Simulation summary

NbB(111)/FeSe2(010) interface by r²SCAN+rVV10 (remark: this method failed a lab check: work of separation) → work of separation (WoS) 2.16 J m-2
Sn_Si substitutional impurity at the CoSi2(110)∥Si(110) interface, areal density 1.59 × 10¹⁴ cm⁻² by HSE06 (remark: the contact is strongly strained; an idealized interface; the same calculation in r2SCAN failed its lab check) → relative energy when substituting for Si in the bulk-like region of Si (main interface site = 0) 0.20 eV, energy at the substitutional site in the third Si atomic layer relative to the main interface site 0.15 eV, energy change on moving the impurity from the main interface site to a substitutional site in the second atomic layer of Si 0.12 eV, energy change on moving the impurity from the main interface site to a substitutional site in the first silicon atomic layer 0.00 eV, energy at the Si site in bulk CoSi2 relative to the main interface site 1.06 eV
GaN–amorphous La0.9Be0.1O0.88N0.38 interface by dielectric-dependent PBE0 (remark: a learned potential made the glass) → calculated band-gap energy of the gate insulator 3.162 eV
junction between In0.0625Al0.875Ga0.0625N and AlxGa1−xN (x = 0.4375), coherently strained to (0001)-oriented AlN by HSE06 with spin–orbit coupling (remark: this method failed a lab check: barrier for holes) → valence-band edge of In0.0625Al0.875Ga0.0625N above that of Al0.4375Ga0.5625N -0.234 eV